Simulation summary

When a substitutional iron impurity at the cobalt site in hexagonal CaCo<sub>2</sub>In<sub>9</sub> intermetallic (P6/mmm, hexagonal) (1 out of 6) is calculated with r2SCAN, the DOS near E<sub>F</sub> (about ±0.4 eV) is 0.321 states/eV per atom.